{"compound": "2H-WTe2", "system": "2D form, 2 layers", "method": "LDA", "electron affinity [eV]": 3.73}
{"compound": "ZrSn2S4Se2", "space_group": "P3m1", "system": "neutral S-on-Se antisite (next to 3 Sn), 36-atom cell", "method": "HSE06@PBE", "theoretical largest energy gap near the Fermi level [eV]": 1.348, "theoretical energy gap between occupied and unoccupied states [eV]": 1.348}
{"compound": "monoclinic magnesium cadmium zinc sulfide (MgCd2ZnS4)", "space_group": "Cm", "system": "(010) surface, 4.0 Å film", "method": "PBEsol+D3", "electron affinity [eV]": 3.34}
{"compound": "delta-TiN", "method": "LAK", "remark": "doubtful: the k-mesh, or the interpolation on it, may be too coarse", "density of states N(E) averaged over approximately EF ± 0.4 eV [states/eV per atom]": 0.384}